ScTe3 (space group Cmcm), spin-orbit: if heavy; the Boltzmann equation for a metal (r2SCAN, scaled by Ziman's formula, with PBEsol's spin-orbit correction); phonon contribution to the resistivity at 77 K from Ziman's formula with the r2SCAN functional and any spin-orbit coupling (SOC) correction: 4.67 μΩ cm
Cr3Re2C4 (space group R3m), spin-orbit: if heavy; the Boltzmann equation for a metal (r2SCAN, scaled by Ziman's formula, with PBEsol's spin-orbit correction); phonon contribution to the resistivity at 77 K from Ziman's formula with the r2SCAN functional and any spin-orbit coupling (SOC) correction: 1.84 μΩ cm
Hf3ZrC4 (space group R-3m, rhombohedral); the Boltzmann equation for a metal (r2SCAN, scaled by Ziman's formula, with PBEsol's spin-orbit correction); phonon contribution to the resistivity at 77 K from Ziman's formula with the r2SCAN functional and any spin-orbit coupling (SOC) correction: 1.01 μΩ cm
ScHf2ZrC4 (space group R-3m, rhombohedral), spin-orbit: if heavy; the Boltzmann equation for a metal (r2SCAN, scaled by Ziman's formula, with PBEsol's spin-orbit correction); phonon contribution to the resistivity at 77 K from Ziman's formula with the r2SCAN functional and any spin-orbit coupling (SOC) correction: 0.67 μΩ cm
Ta3B2 (space group P4/mbm, tetragonal); the Boltzmann equation for a metal (r2SCAN, scaled by Ziman's formula, with PBEsol's spin-orbit correction); phonon contribution to the resistivity at 77 K from Ziman's formula with the r2SCAN functional and any spin-orbit coupling (SOC) correction: 1.04 μΩ cm
Hf2NbHgB4 (space group R-3m, rhombohedral), spin-orbit: if heavy; the Boltzmann equation for a metal (r2SCAN, scaled by Ziman's formula, with PBEsol's spin-orbit correction); phonon contribution to the resistivity at 77 K from Ziman's formula with the r2SCAN functional and any spin-orbit coupling (SOC) correction: 2.18 μΩ cm
HfZr5N4 (space group C2/m, monoclinic); the Boltzmann equation for a metal (r2SCAN, scaled by Ziman's formula, with PBEsol's spin-orbit correction); phonon contribution to the resistivity at 77 K from Ziman's formula with the r2SCAN functional and any spin-orbit coupling (SOC) correction: 6.51 μΩ cm
Na4AgAu (space group I422, tetragonal), spin-orbit: if heavy; the Boltzmann equation for a metal (r2SCAN, scaled by Ziman's formula, with PBEsol's spin-orbit correction); phonon contribution to the resistivity at 77 K from Ziman's formula with the r2SCAN functional and any spin-orbit coupling (SOC) correction: 1.26 μΩ cm
Hf2ZrO (space group Cc); the Boltzmann equation for a metal (r2SCAN, scaled by Ziman's formula, with PBEsol's spin-orbit correction); phonon contribution to the resistivity at 77 K from Ziman's formula with the r2SCAN functional and any spin-orbit coupling (SOC) correction: 9.20 μΩ cm
LuPd2Cu2 (space group Cmmm, orthorhombic), spin-orbit: if heavy; the Boltzmann equation for a metal (r2SCAN, scaled by Ziman's formula, with PBEsol's spin-orbit correction); phonon contribution to the resistivity at 77 K from Ziman's formula with the r2SCAN functional and any spin-orbit coupling (SOC) correction: 2.29 μΩ cm
Hf8ReOs7 (space group Pm-3m, cubic), spin-orbit: if heavy; the Boltzmann equation for a metal (r2SCAN, scaled by Ziman's formula, with PBEsol's spin-orbit correction); phonon contribution to the resistivity at 77 K from Ziman's formula with the r2SCAN functional and any spin-orbit coupling (SOC) correction: 0.61 μΩ cm
TaNbMo2 (space group Fm-3m, cubic), spin-orbit: if heavy; the Boltzmann equation for a metal (r2SCAN, scaled by Ziman's formula, with PBEsol's spin-orbit correction); phonon contribution to the resistivity at 77 K from Ziman's formula with the r2SCAN functional and any spin-orbit coupling (SOC) correction: 0.58 μΩ cm